Task: estimate the r²SCAN result for Cr2Ru2N (R-3m).
Answer: shortest Cr–N bond length 1.99 Å and shortest Cr–Ru bond length 2.59 Å

Q: What does r²SCAN give for CoAuSn2 (P-3m1)?
A: The shortest Co–Sn bond length is 2.61 Å and the shortest Co–Au bond length is 2.68 Å.

Q: What does r²SCAN give for Pd2Cu3Au (Cmmm)?
A: The shortest Pd–Cu bond length is 2.59 Å and the shortest Cu–Au bond length is 2.63 Å.

Q: What does r²SCAN give for V5Ru3 (Cmmm)?
A: The closest V–V contact distance is 2.56 Å and the shortest V–Ru bond length is 2.57 Å.

Task: estimate the r²SCAN result for La2In2Ga (C2/m).
Answer: shortest In–Ga bond length 2.74 Å and shortest La–Ga bond length 3.18 Å

Task: estimate the r²SCAN result for Mo4Cr3 (I4/mmm).
Answer: closest Cr–Cr contact distance 2.64 Å and shortest Mo–Cr bond length 2.65 Å

Q: What does r2SCAN+rVV10 give for C10H12CdN10O4S2 (P21/c)?
A: The shortest Cd–N bond length is 2.26 Å.

Q: What does r²SCAN give for CaZnGe2 (P21/m)?
A: The shortest Zn–Ge bond length is 2.43 Å and the shortest Ca–Ge bond length is 3.05 Å.

Task: estimate the r²SCAN result for Ba4Au5Ge3 (Cm).
Answer: shortest Au–Ge bond length 2.57 Å, closest Au–Au contact distance 2.84 Å and shortest Ba–Au bond length 3.24 Å

Q: What does r²SCAN give for SrPtAgGa2 (P4/nmm)?
A: The shortest Pt–Ga bond length is 2.49 Å, the shortest Ag–Ga bond length is 2.66 Å and the shortest Sr–Ga bond length is 3.37 Å.

Q: What does r²SCAN give for Pd6As (P4/mmm)?
A: The shortest Pd–As bond length is 2.47 Å and the closest Pd–Pd contact distance is 2.80 Å.

Task: estimate the r2SCAN+rVV10 result for BaPb2As2 (R-3m).
Answer: shortest Pb–As bond length 2.88 Å and shortest Ba–As bond length 3.27 Å

Q: What does r2SCAN+rVV10 give for BaRhAuSb2 (P4/nmm)?
A: The shortest Rh–Sb bond length is 2.62 Å, the shortest Au–Sb bond length is 2.85 Å and the shortest Ba–Sb bond length is 3.54 Å.

Task: estimate the r²SCAN result for Sr2LaPd4Sn3 (P-4m2).
Answer: shortest Pd–Sn bond length 2.63 Å, shortest La–Pd bond length 2.88 Å and shortest Sr–Pd bond length 3.41 Å

Task: estimate the r²SCAN result for V2WRu3 (P4/mmm).
Answer: shortest V–Ru bond length 2.51 Å and shortest W–Ru bond length 2.81 Å

Q: What does r²SCAN give for Pr3ReO7 (Cmcm)?
A: The shortest Re–O bond length is 1.96 Å and the shortest Pr–O bond length is 2.31 Å.